Computed values

Crystal  Space group  Case  Method  Remark  Conduction band minimum below the vacuum level [eV]  experiment
Cd2ZnSeTe2(010)  Imm2  slab thickness = 6.5 Å  DFT-LDA  -  4.2  -
GeSb2Te4  R3m  nanosheet, number of layers: 1  RPBE  doubtful  4.4  -
SiO2(100)  Pna21  slab thickness = 5.1 Å  DFT (PBEsol)  -  2.9  SiO2 (amorphous): electron affinity 0.9 eV (300 K, approximate)
4H-SnS2  P63mc  sheet, 3 layers  DFT-LDA  doubtful  5.6  SnS2 (P-3m1): electron affinity 4.24 eV
ordered Ga0.75Al0.25As(010)  Cm  slab thickness = 10.2 Å  HSE06@PBE  -  3.7  -
1T-SnSe2  P-3m1  sheet, 3 layers  RPBE  -  5.1  SnSe2 (P-3m1): electron affinity 5.18 eV (n-type)
Pb4S3Se  R-3m  (10-10) surface, 3.6 Å film  r2SCAN meta-GGA  -  3.6  -
ordered Si0.5Ge0.25Sn0.25(11-20)  R3m  10.2-Å-thick slab passivated with hydrogen  DFT (PBE)  -  3.6  -
Bi6Te6Se2S  -  nanosheet  DFT (PBE)  -  4.5  -
MoS2  -  nanosheet  TPSS  -  4.1  -
zincblende MgSe(110)  -  slab thickness = 16.8 Å  DFT (PBEsol)  -  3.7  -
ordered KCd0.5Zn0.5Bi(11-20)  P-6m2  slab thickness = 9.6 Å  HSE06 hybrid DFT  -  3.0  -
Hf2ZrS3Se3  Cm  nanosheet, number of layers: 1  DFT-LDA  -  5.4  -
cubic Ag2O(111)  -  slab thickness = 5.4 Å  DFT-LDA  -  5.0  -
In2BAs3  P3m1  (11-20) surface, 6.1 Å film  PBE+D3(BJ)  -  4.2  -
ordered AlP0.5Sb0.5(11-20)  R3m  slab thickness = 18.5 Å  DFT (PBEsol)  -  4.4  -
SiC(11-20)  R-3m  slab thickness = 10.8 Å  HSE06 hybrid DFT  doubtful: the step to a band edge, which was taken from another method's bands, may not hold here  4.9  SiC (4H, P63mc): electron affinity 3.1 eV
BaAg2SnS4(010)  I222  slab thickness = 3.6 Å  r²SCAN+rVV10  -  3.7  -
Pb2SnSSe2(11-20)  P3m1  slab thickness = 8.6 Å  LAK  -  3.3  -
romarchite (SnO)  -  nanosheet, 4 monolayers  PBE+D3  -  3.9  SnO (P4/nmm): electron affinity 3.8 eV (printed film about 4 nm thick, UPS)
ordered AlP0.6As0.4(100)  Imm2  slab thickness = 7.9 Å  RPBE  -  4.2  -
H2ZnO2  P-3m1  nanosheet, 4 monolayers  HSE06@PBE  -  1.1  -
ordered CdS0.5Se0.5(100)  Pmn21  slab thickness = 6.3 Å  HSE06@PBE  -  3.9  -
ordered Si0.5Ge0.5(001)  Pmma  5.6-Å-thick slab passivated with hydrogen  vdW-DF2  -  3.5  -